DFT results

According to transition-state theory on rev-vdW-DF2//r²SCAN+rVV10, the reaction O-SiHCl2* + H2O → O-SiHCl(OH)* + HCl (co-reactant's ligand exchange; following O-H* + SiHCl3 → O-SiHCl2* + HCl; the grafted Si is bonded to one O of the surface) on α-cristobalite SiO<sub>2</sub>(101) with 4.9 Q3 silanols (single Si-OH) per nm² (1.63 nm² surface cell) (remark: r2SCAN+rVV10 missed its lab check on barriers) has a log10 of the rate constant of crossing the barrier in s⁻¹ (from the adsorbed state, 300 °C) of 7.9 and a log10 of the rate constant of crossing the barrier in s⁻¹ (from the adsorbed state, 400 °C) of 8.6. At the transition-state theory on HSE06-D3(BJ)//r²SCAN+rVV10 level, the reaction O-H* + O-AlH2(NEtMe2)* → (O)2AlH(NEtMe2)* + H2 (later ligand exchange; following O-H* + AlH3(NEtMe2) → O-AlH2(NEtMe2)* + H2; the grafted Al is bonded to one O and one OH of the surface) on hydroxylated α-Al2O3(0001), with 15.3 bridging OH per nm² (1.37 nm² cell) (remark: r2SCAN+rVV10 missed its lab check on barriers) shows a log10 of the rate constant of crossing the barrier in s⁻¹ (100 °C) of 5.9, a log10 of the rate constant of crossing the barrier in s⁻¹ (200 °C) of 7.5, a log10 of the rate constant of crossing the barrier in s⁻¹ (300 °C) of 8.4 and a log10 of the rate constant of crossing the barrier in s⁻¹ (400 °C) of 9.1. At the transition-state theory on HSE06-D3(BJ)//r²SCAN+rVV10 level, the reaction Si-H* + Ni(iPr-amd)2 → Si-Ni(iPr-amd)* + HiPr-amd (ligand exchange on a hydrogen-ended surface; iPr-amd = N,N'-diisopropylacetamidinato) on H-terminated Si(100)-(2×1) with one H per dimer atom (1.18 nm² surface cell) (remark: not checked against measurements; a lower path may exist; a spin crossing wasn't calculated; crowded by its periodic images) shows a log10 of the rate constant of crossing the barrier in s⁻¹ (from the adsorbed state, 100 °C) of 4.0, a log10 of the rate constant of crossing the barrier in s⁻¹ (from the adsorbed state, 200 °C) of 5.9, a log10 of the rate constant of crossing the barrier in s⁻¹ (from the adsorbed state, 300 °C) of 7.2 and a log10 of the rate constant of crossing the barrier in s⁻¹ (from the adsorbed state, 400 °C) of 8.0.